DFT results

Task: estimate the r2SCAN result for tetragonal intermetallic HfTa2Au [P4/nmm].
Answer: magnetic moment 0.00 μB/atom

Task: estimate the r2SCAN result for tetragonal intermetallic LaCo2Ga5 [P4/mmm].
Answer: magnetic moment 0.00 μB/atom

Task: estimate the HSE06 result for orthorhombic GdLuScH3O3 [Imm2].
Answer: magnetic moment 0.00 μB/atom

Task: estimate the r2SCAN+D4 result for B2TeO6 [P21/c].
Answer: magnetic moment 0.00 μB/atom

Task: estimate the HSE06 result for Ag2ZnTiS4 [I-4].
Answer: magnetic moment 0.00 μB/atom

Q: What does r2SCAN give for orthorhombic intermetallic La18Pd15ZnSn14 [Amm2]?
A: The magnetic moment is 0.00 μB/atom.

Task: estimate the r2SCAN result for cubic rhodium indium antimonide (Rh2InSb) [Fm-3m].
Answer: magnetic moment 0.00 μB/atom

Task: estimate the r2SCAN+rVV10 result for orthorhombic barium aluminum telluride (BaAl2Te4) [Cccm].
Answer: magnetic moment 0.00 μB/atom

Task: estimate the HSE06+D3 result for triclinic (NH4)7Cu(NH3)(IO4)8 [P1].
Answer: magnetic moment 0.00 μB/atom

Task: estimate the r2SCAN+rVV10 result for cubic lead iodide (PbI2) [Fd-3m].
Answer: magnetic moment 0.00 μB/atom

Task: estimate the r2SCAN+rVV10 result for triclinic barium magnesium molybdenum sulfide (BaMgMo6S8) [P1].
Answer: magnetic moment 0.00 μB/atom

Task: estimate the r2SCAN result for rhombohedral Mn3VON3 [R3m].
Answer: magnetic moment 0.62 μB/atom

Q: What does r2SCAN+rVV10 give for BeHf6Cl12 [R-3]?
A: The magnetic moment is 0.00 μB/atom.

Q: What does r2SCAN give for monoclinic calcium vanadium nitride (Ca2VN3) [C2/c]?
A: The magnetic moment is 0.00 μB/atom.

Q: What does r2SCAN give for tetragonal intermetallic Ti3ReNiCu3 [P4mm]?
A: The magnetic moment is 0.00 μB/atom.

Q: What does r2SCAN give for cubic nickel phosphide (NiP3) [Im-3]?
A: The magnetic moment is 0.00 μB/atom.

Task: estimate the r2SCAN result for orthorhombic intermetallic Pd2Hg5 [Ibam].
Answer: magnetic moment 0.00 μB/atom

Task: estimate the r2SCAN result for Rb2MgHfO2F4 [P4/mmm].
Answer: magnetic moment 0.00 μB/atom

Task: estimate the r2SCAN result for trigonal Ba2LuScH2O4 [P3_121].
Answer: magnetic moment 0.00 μB/atom

Q: What does r2SCAN give for monoclinic Cr2VBO6 [P2_1/c]?
A: The magnetic moment is 0.00 μB/atom.

Q: What does r2SCAN give for monoclinic intermetallic Li2Ni2Ga3 [C2/m]?
A: The magnetic moment is 0.00 μB/atom.

Q: What does vdW-DF-cx give for 2H-MoTe2 [P6_3/mmc]?
A: The magnetic moment is 0.00 μB/atom.

Task: estimate the r2SCAN result for trigonal potassium lanthanum gold oxide (KLa2AuO4) [P-3m1].
Answer: magnetic moment 0.00 μB/atom

Q: What does HSEsol give for orthorhombic intermetallic ZrRuIrGa [Pmmm]?
A: The magnetic moment is 0.00 μB/atom.

Task: estimate the r2SCAN result for TiTa4N5 [P63/mmc].
Answer: magnetic moment 0.00 μB/atom

Task: estimate the r2SCAN result for tetragonal Hf2ZrGeO8 [I-42m].
Answer: magnetic moment 0.00 μB/atom

Q: What does r2SCAN+rVV10 give for monoclinic Sc2O2Te [C2/c]?
A: The magnetic moment is 0.00 μB/atom.

Q: What does r2SCAN+rVV10 give for trigonal rubidium scandium telluride (RbSc15Te16) [P-3m1]?
A: The magnetic moment is 0.00 μB/atom.

Task: estimate the PBEsol result for Re3Al2Si4 [C2/m].
Answer: magnetic moment 0.00 μB/atom

Task: estimate the r2SCAN result for monoclinic scandium tantalum nitride (ScTa3N6) [C2/m].
Answer: magnetic moment 0.00 μB/atom

Task: estimate the HSE06 result for monoclinic barium calcium tin telluride (Ba2Ca2SnTe5) [C2].
Answer: magnetic moment 0.00 μB/atom

Q: What does r2SCAN+rVV10 give for tetragonal CuAlSiSe4 [I-4]?
A: The magnetic moment is 0.00 μB/atom.